First-principles data

Crystal, Space group, Method, Result
C8H20N14Ni, "P-1, No. 2", r²SCAN+rVV10, 300 K effective density of valence-band states NV 3.2e+20 per cm³; VB1–VB2 splitting in the spin channel of the VBM 0.37 eV; absolute VBM↑–VBM↓ separation 0.91 eV
CaCrF6, "Fm-3m, No. 225", r²SCAN+U, 300 K effective density of valence-band states NV 8.7e+20 per cm³; VB1–VB2 splitting in the spin channel of the VBM 0.01 eV; absolute VBM↑–VBM↓ separation 1.46 eV
C30H16Cl2CuN4O4, "P-1, No. 2", r²SCAN+rVV10, 300 K effective density of valence-band states NV 4.1e+20 per cm³; VB1–VB2 splitting in the spin channel of the VBM 0.26 eV; absolute VBM↑–VBM↓ separation 0.30 eV
RaEuHfZrO6, "F-43m, No. 216", r2SCAN meta-GGA, 300 K effective density of valence-band states NV 3.7e+21 per cm³; VB1–VB2 splitting in the spin channel of the VBM 0.00 eV
AmBrCl, "Pnma, No. 62", r²SCAN+rVV10, 300 K effective density of valence-band states NV 1.6e+21 per cm³; VB1–VB2 splitting in the spin channel of the VBM 0.00 eV
Rb2UCl5F, "Cm, No. 8", r²SCAN+U, 300 K effective density of valence-band states NV 6.2e+20 per cm³; VB1–VB2 splitting in the spin channel of the VBM 0.08 eV; absolute VBM↑–VBM↓ separation 1.79 eV
Na3PuV2S6, "C2/m, No. 12", r2SCAN meta-GGA, 300 K effective density of valence-band states NV 2.1e+20 per cm³; VB1–VB2 splitting in the spin channel of the VBM 0.18 eV; absolute VBM↑–VBM↓ separation 1.33 eV
Sb5(PO4)6, "P1, No. 1", r2SCAN meta-GGA, 300 K effective density of valence-band states NV 7.4e+20 per cm³; VB1–VB2 splitting in the spin channel of the VBM 0.85 eV; absolute VBM↑–VBM↓ separation 0.91 eV